Calculated properties

Y5AgSe8 (space group No. 82) by N12 -> threshold energy for strong absorption (10 per micrometer) 2.053 eV, spectral reflectance at 589 nm 39.55 %, optical constant n at 589 nm 4.314, extinction coefficient at 589 nm 0.554, optical constant n at 193 nm 1.710, extinction coefficient at 193 nm 2.229